[PET-OMat-S (machine-learned potential)] tetragonal In1 Ni2 Sn1 (space group No. 123): elastic Debye temperature = 218.7 K
[MACE-MPA-0 (machine-learned potential)] tetragonal Ag2 Ge1 Hg1 S4 (space group No. 82): lowest optical phonon at the zone centre (negative if imaginary) = 28.49 cm⁻¹
[r²SCAN-L] tetragonal Pt1 Ru1 (space group No. 123), with the lattice vectors of FePt: density of states within about 0.2 eV of the Fermi level = 1.359 states/eV per atom, mean Fermi velocity = 4.866 10⁵ m/s
[r2SCAN] monoclinic Au2 O6 Sc1 Y1 (space group No. 10): density = 7.563 g/cm³, mean distance to the nearest neighbour = 2.029 Å, lattice constant a = 6.478 Å, lattice constant b = 3.257 Å, lattice constant c = 6.643 Å, β of the conventional cell = 102.3 °